First-principles data

With r²SCAN, we obtain for Sc2TeN (No. 123) a density of states within about 0.2 eV of the Fermi level of 0.354 states/eV per atom, a mean Fermi velocity of 6.168 10⁵ m/s, a shear modulus (Hill average) of 63.61 GPa, a Young's modulus (Hill average) of 157.0 GPa, an elastic constant C11 of 191.5 GPa and an elastic constant C12 of 67.99 GPa.
With HSE, we obtain for the scandium vanadium tantalum oxide ScVTa2O8 (No. 3) (+3% biaxial strain in (001), no Poisson relaxation) a calculated band gap of 3.02 eV.
With PET-MAD-S 1.6 (machine-learned potential), we obtain for Sc3Al2N5 (I-4m2) an elastic constant C44 of 75.60 GPa, a Poisson's ratio (Hill average) of 0.325, a longitudinal speed of sound in a polycrystal of 8.568 km/s, a transverse speed of sound in a polycrystal of 4.362 km/s and an elastic Debye temperature of 623.6 K.
Calculations on Sr2CuPd3P4 (P-4m2) with r²SCAN yield a density of 6.318 g/cm³, a mean distance to the nearest neighbour of 2.612 Å, a lattice constant a of 4.277 Å, a lattice constant c of 9.799 Å and a mean distance from the Pd site to its first shell of neighbours of 2.452 Å.
Calculations on C6H5I2N (No. 19) (+1% (010) biaxial strain) with HSE06+D3(BJ) yield a calculated smallest direct gap of 3.813 eV and a hole mass (harmonic mean over directions) of 3.627 m_e.
Calculations on the yttrium chromium aluminum oxide Y2CrAlO6 (No. 123) with r²SCAN+rVV10 (remark: not the ground state) yield a formation energy of -3.30 eV per atom.
Calculations on carbon diselenide (No. 136) with MACE-MPA-0+D3(BJ) (machine-learned potential) (remark: without LO-TO splitting) yield a highest zone-center phonon of 1160 cm⁻¹.
Calculations on MnPd7 (R-3m) with WC yield a density of states within about 0.4 eV of the Fermi level of 1.258 states/eV per atom and a largest spin moment on one atom of 3.989 μB.